{"formula": "Ta4N5", "sg": "I4/m, #87", "case": "Zn diffusing interstitially", "xc": "r²SCAN", "QB(Zn, TS) from Bader charge analysis [e]": 1.22, "magnetic moment of Zn at the transition state [Bohr magnetons]": 0, "transition-state relaxation volume [Å3]": 15.4, "minimum Zn-N distance at the transition state [Å]": 1.96}
{"formula": "zinc-blende ZnS", "sg": "F-43m", "case": "Al on Zn's site next to a vacancy of S, charge -1", "xc": "r²SCAN", "Bader charge of one Zn atom 1.8 Å from the defect center [e]": 0.29, "mean Bader charge on 2 Zn atoms at 2.6 Å from the defect centre [e]": 0.53, "Bader charge of one S atom 2.8 Å from the defect center [e]": -1.13, "mean Bader charge on 2 S atoms at 3.0 Å from the defect centre [e]": -1.16, "mean Bader charge on 4 S atoms at 3.7 Å from the defect centre [e]": -0.94, "mean Bader charge on 2 Zn atoms at 3.9 Å from the defect centre [e]": 0.93}